Calculated properties

AlScCO (R-3m, No. 166), conduction electrons; r2SCAN + SOC (remark: The undoped crystal's own electrons and holes change the coefficient by 10 μV/K or more up to 10¹⁸ per cm³ at 600 K and up to 10¹⁹ at 900 K, and the second set's often at heavier doping and lower temperature too. Those values hang on the gap, and on giving electrons and holes the same relaxation time. r2SCAN usually makes a gap too narrow. HSE06 gives these bands a gap of 1.18 eV); Seebeck coefficient at 300 K (doping 1e+18 per cm³) -551 μV/K; Seebeck coefficient at 300 K (doping 1e+19 per cm³) -354 μV/K; Seebeck coefficient at 300 K (doping 1e+20 per cm³) -170 μV/K; Seebeck coefficient at 300 K (doping 1e+21 per cm³) -44 μV/K
SrMnGe (P4/nmm), at 600 K; r2SCAN+rVV10; lattice thermal conductivity (a) 3.6 W/(m K); lattice thermal conductivity (b) 3.6 W/(m K); lattice thermal conductivity (c) 2.0 W/(m K)
C10H8AgClN2 (C2/c, No. 15), hole transport; r2SCAN + SOC; Seebeck coefficient at 900 K (doping 1e+18 per cm³) 763 μV/K; Seebeck coefficient at 900 K (doping 1e+19 per cm³) 566 μV/K; Seebeck coefficient at 900 K (doping 1e+20 per cm³) 366 μV/K; Seebeck coefficient at 900 K (doping 1e+21 per cm³) 160 μV/K
BiAlPd2Hf2 (I-42d, No. 122); r2SCAN + SOC (remark: The undoped crystal's own electrons and holes change the coefficient by 10 μV/K or more up to 10¹⁹ per cm³ at 600 K and up to 10²⁰ at 900 K, and the second set's often at heavier doping and lower temperature too. Those values, of which some even have their sign reversed, hang on the gap, and on giving electrons and holes the same relaxation time. HSE06 gives these bands a gap of 0.56 eV); undoped Seebeck coefficient (a, 300 K) -269 μV/K; undoped Seebeck coefficient (a, 600 K) -135 μV/K; undoped Seebeck coefficient (a, 900 K) -112 μV/K; undoped Seebeck coefficient (c, 300 K) 171 μV/K; undoped Seebeck coefficient (c, 600 K) -10 μV/K; undoped Seebeck coefficient (c, 900 K) -45 μV/K
Ba4Ir2O9 (P-3m1); DFT-r2SCAN; rms displacement along one axis at 0 K (Ba) 0.037 Å; rms displacement along one axis at 0 K (Ir) 0.027 Å; rms displacement along one axis at 0 K (O) 0.064 Å
Bi2Te2S (R3m); r2SCAN+rVV10 and r2SCAN; elastic constant (C11) 76.9 GPa; elastic constant (C12) 24.3 GPa; elastic constant (C13) 20.3 GPa; elastic constant (C33) 34.9 GPa; elastic constant (C44) 19.8 GPa; elastic constant (C14) -10.2 GPa
Sr3CaCu2O6 (Cm), at 300 K; DFT-r2SCAN; lattice thermal conductivity 5.7 W/(m K); isotopically pure lattice thermal conductivity 5.7 W/(m K); lattice thermal conductivity in 100 nm grains 4.0 W/(m K); lattice thermal diffusivity 2.2 mm²/s; isochoric heat capacity 2.53 MJ/(m³ K); heat capacity weighted anharmonic linewidth percent of frequency 2.5
NaZnF3 (Pnma), electrons; HSE06 + SOC; Seebeck coefficient at 300 K (doping 1e+18 per cm³) -403 μV/K; Seebeck coefficient at 300 K (doping 1e+19 per cm³) -212 μV/K; Seebeck coefficient at 300 K (doping 1e+20 per cm³) -68 μV/K
V2CuBaNa2O8 (C2/c, No. 15); DFT-r2SCAN; rms displacement at 298 K (O, a) 0.115 Å; rms displacement at 298 K (O, b) 0.115 Å; rms displacement at 298 K (O, c) 0.100 Å
olivine NiMgSiO4; r2SCAN+U and HSE06; electronic permittivity 3.11; ionic permittivity 3.94; refractive index 1.76; birefringence 0.003; reflectance below the gap 0.076; electronic polarisability 7.04 Å³ per formula unit
Cu2CsBr3 (Cmcm, No. 63), conduction electrons; HSE06 + SOC; Seebeck coefficient at 900 K (doping 1e+18 per cm³) -498 μV/K; Seebeck coefficient at 900 K (doping 1e+19 per cm³) -302 μV/K; Seebeck coefficient at 900 K (doping 1e+20 per cm³) -129 μV/K
InMnZnS4 (Imma, No. 74), at 600 K; DFT-r2SCAN; median free path (heat carriers) 34 nm; median speed (heat carriers) 2.9 km/s; median lifetime (heat carriers) 11 ps
TiZnY2O6 (R3, No. 146), at 300 K; DFT-r2SCAN; median free path (heat carriers) 41 nm; median speed (heat carriers) 3.2 km/s; median lifetime (heat carriers) 11 ps
Bi2Pd3S2 (C2/m, No. 12), conduction electrons; r2SCAN + SOC (remark: The undoped crystal's own electrons and holes change the coefficient by 10 μV/K or more up to 10²¹ per cm³ at 300 K, up to 10²¹ at 600 K and up to 10²¹ at 900 K, and the second set's often at heavier doping and lower temperature too. Those values hang on the overlap, and on giving electrons and holes the same relaxation time. r2SCAN can close a real gap. HSE06 gives these bands no gap); Seebeck coefficient at 600 K (doping 1e+18 per cm³) -12 μV/K; Seebeck coefficient at 600 K (doping 1e+19 per cm³) -12 μV/K; Seebeck coefficient at 600 K (doping 1e+20 per cm³) -11 μV/K; Seebeck coefficient at 600 K (doping 1e+21 per cm³) -5 μV/K
MoBiF6 (R-3, No. 148); r2SCAN+U (remark: without LO-TO splitting); highest zone-center phonon frequency 560 cm⁻¹
FeTeO3F (P21/c, No. 14), at 300 K; r2SCAN+U; cubic forces at classical thermal displacements percent of harmonic 16; four phonon percent of heat carrying phonons scattering 6; tunnelling percent of conductivity 8
SrMg3Si2 (C2/m), holes; HSE06 + SOC; highest power factor over relaxation time (300 K) 2.1 ×10¹⁰ W/(m K² s); highest power factor over relaxation time (600 K) 8.6 ×10¹⁰ W/(m K² s); highest power factor over relaxation time (900 K) 19 ×10¹⁰ W/(m K² s)
Co2Y3Ge4 (C2/m, No. 12); DFT-r2SCAN; rms displacement along one axis at 298 K (Y) 0.076 Å; rms displacement along one axis at 298 K (Co) 0.079 Å; rms displacement along one axis at 298 K (Ge) 0.079 Å
C15 ScAl2 (Fd-3m); DFT-r2SCAN; phonon energy below which half of the resistivity at 77 K lies 24 meV
Li2CdSiO4 (Pnma); DFT-r2SCAN; mean phonon frequency (Li) 436 cm-1; mean phonon frequency (Cd) 123 cm-1; mean phonon frequency (Si) 578 cm-1; mean phonon frequency (O) 479 cm-1
ordered SnSe0.2S0.8 (C2/m, No. 12); r2SCAN + SOC (remark: The undoped crystal's own electrons and holes change the coefficient by 10 μV/K or more up to 10¹⁹ per cm³ at 300 K, up to 10²⁰ at 600 K and up to 10²⁰ at 900 K, and the second set's often at heavier doping and lower temperature too. Those values, of which some even have their sign reversed, hang on the gap, and on giving electrons and holes the same relaxation time. r2SCAN usually makes a gap too narrow. HSE06 gives these bands a gap of 0.13 eV); undoped Seebeck coefficient (best conducting, 300 K) -62 μV/K; undoped Seebeck coefficient (best conducting, 600 K) -36 μV/K; undoped Seebeck coefficient (best conducting, 900 K) -19 μV/K; undoped Seebeck coefficient (second, 300 K) -54 μV/K; undoped Seebeck coefficient (second, 600 K) -36 μV/K; undoped Seebeck coefficient (second, 900 K) -21 μV/K
Cd2MgO3 (Cc, No. 9), hole transport; HSE06 + SOC; highest power factor over relaxation time (300 K) 17 ×10¹⁰ W/(m K² s); highest power factor over relaxation time (600 K) 35 ×10¹⁰ W/(m K² s); highest power factor over relaxation time (900 K) 43 ×10¹⁰ W/(m K² s)
KBa4Bi3O (I4/mcm); r2SCAN+rVV10; rms displacement along one axis at 298 K (K) 0.175 Å; rms displacement along one axis at 298 K (Ba) 0.117 Å; rms displacement along one axis at 298 K (Bi) 0.118 Å; rms displacement along one axis at 298 K (O) 0.122 Å
SrVO2(PO4) (P21/c), holes; HSE06 + SOC (remark: The holes are so heavy that they may hop rather than move in bands, which the calculation assumes); highest power factor over relaxation time (300 K) 5.5 ×10¹⁰ W/(m K² s); highest power factor over relaxation time (600 K) 8.1 ×10¹⁰ W/(m K² s); highest power factor over relaxation time (900 K) 9.0 ×10¹⁰ W/(m K² s)
FeCr2S4 (C2/m); r2SCAN+U and PBEsol+U; highest polar longitudinal frequency 383 cm-1
trigonal Mg3Sb2; r2SCAN+rVV10; vibrational free energy (50 K) 28 meV/atom; vibrational free energy (100 K) 23 meV/atom; vibrational free energy (200 K) 1 meV/atom; vibrational free energy (298 K) -31 meV/atom; vibrational free energy (600 K) -175 meV/atom; vibrational free energy (1000 K) -424 meV/atom
AlZnON (Pmc21, No. 26); DFT-r2SCAN (remark: signs depend on the cell's orientation); piezoelectric strain coefficient (d15) -1.8 pC/N; piezoelectric strain coefficient (d24) -6.7 pC/N; piezoelectric strain coefficient (d31) -1.9 pC/N; piezoelectric strain coefficient (d32) -2.8 pC/N; piezoelectric strain coefficient (d33) 6.3 pC/N
YP5O14 (C2/c); DFT-r2SCAN; rms displacement along one axis at 298 K (Y) 0.073 Å; rms displacement along one axis at 298 K (P) 0.078 Å; rms displacement along one axis at 298 K (O) 0.109 Å
ordered Hg0.5Zn0.5Se (Pna21, No. 33), hole transport; HSE06 + SOC; Seebeck coefficient at 600 K (doping 1e+18 per cm³) 583 μV/K; Seebeck coefficient at 600 K (doping 1e+19 per cm³) 387 μV/K; Seebeck coefficient at 600 K (doping 1e+20 per cm³) 203 μV/K; Seebeck coefficient at 600 K (doping 1e+21 per cm³) 74 μV/K
Zn2GaPN4 (I-4); DFT-r2SCAN; strongest infrared line 855 cm-1; strongest infrared line's intensity 2300 km/mol; total infrared intensity 7882 km/mol; highest polar longitudinal frequency 971 cm-1
In2FeBiO6 (R3, No. 146); r2SCAN+U; mean on site force constant (Bi) 194 N/m; mean on site force constant (Fe) 200 N/m; mean on site force constant (In) 246 N/m; mean on site force constant (O) 155 N/m
SrSnTe2 (P4/mmm), holes; HSE06 + SOC; highest power factor over relaxation time (300 K) 15 ×10¹⁰ W/(m K² s); highest power factor over relaxation time (600 K) 44 ×10¹⁰ W/(m K² s); highest power factor over relaxation time (900 K) 86 ×10¹⁰ W/(m K² s)